formula  space group  case  functional  remark  result
MnTaO4 (11-1)  P2/c  O-terminated, with O, O and MnTa beneath  r2SCAN+U  -  moment within spheres of topmost atoms (Mn) 3.28 μB
Cd3BeTe4  I-42m  (001) surface, ending in half a plane of Cd over 2 Te  r2SCAN+rVV10  -  outer atoms move out from slab middle (Cd) -1.37 Å
YBiO4  C2/c  (021) surface, ending in half a plane of O over O, half a plane of O and O, from the bulk band edges  hybrid DFT (HSE06)  -  electron affinity 5.19 eV
Cd4OS3 (010)  Pmn21  Cd-terminated, with S beneath  DFT (r2SCAN)  -  surface energy 0.52 J/m²
α-germanium telluride  -  point defect Ru(i), at the defect's most favorable μ limit  r2SCAN+rVV10 with HSE06 band edges  -  formation energy with Fermi level in mid gap 2.44 eV
tetragonal strontium magnesium tungstate  -  self-trapped hole  DFT (r2SCAN)  -  trapping energy 0.57 eV; level above valence band 1.85 eV; distortion energy 1.28 eV; hopping barrier 0.27 eV
baddeleyite-type TiO2  P21/c  interstitial H  hybrid DFT (HSE06)  further charges may be stable  transition level above valence band (+1/0) 3.30 eV; transition level below conduction band (+1/0) 0.54 eV
fersmite (calcium metaniobate)  -  (100) surface plane, O-terminated, with Nb beneath  DFT (r2SCAN)  -  outer atoms move out from slab middle (O) -0.08 Å
ZnTe (zinc telluride)  -  point defect F(Te), at the defect's most favorable μ limit  r2SCAN+rVV10 with HSE06 band edges  -  formation energy with Fermi level in mid gap 1.97 eV
K2(OH)Br  P21/m  point defect Va(K), Wyck. 2e, frac. coords 0.2 0.25 0.38, defect's lowest-energy growth limit  r2SCAN with HSE06 band edges  further charges may be stable  formation energy with Fermi level at valence band top (charge 0) 1.53 eV; formation energy with Fermi level at valence band top (charge -1) 3.55 eV
brannerite-type magnesium metavanadate  C2/m  point defect Mo(V)  r2SCAN with HSE06 band edges  -  unpaired electrons (charge +1) 0.00; unpaired electrons (charge 0) 1
ordered AlSb0.5As0.5  P-4m2  point defect H(i)  r2SCAN+rVV10 with HSE06 band edges  -  transition level above valence band (+1/-1) 0.56 eV; transition level below conduction band (+1/-1) 0.77 eV
Lu2TiO5 (001)  Pnma  LuO-terminated, with O beneath, from the bulk band edges  hybrid DFT (HSE06)  -  ionization energy 6.48 eV
PdGeO4  C2/m  point defect Va(Pd)  r2SCAN+rVV10 with HSE06 band edges  -  transition level above valence band (-1/-2) 2.29 eV; transition level below conduction band (-1/-2) 0.82 eV
wurtzite ZnS  P63mc  Cu on Zn's site, in the growth that favours it most  r2SCAN with HSE06 band edges  further charges may be stable  formation energy with Fermi level in mid gap 0.04 eV
antifluorite sodium sulfide  -  point defect P(S)  r2SCAN with HSE06 band edges  -  transition level above valence band (+2/+1) 0.24 eV; transition level below conduction band (+2/+1) 3.29 eV; transition level above valence band (+1/0) 0.81 eV; transition level below conduction band (+1/0) 2.72 eV; transition level above valence band (0/-1) 2.21 eV; transition level below conduction band (0/-1) 1.31 eV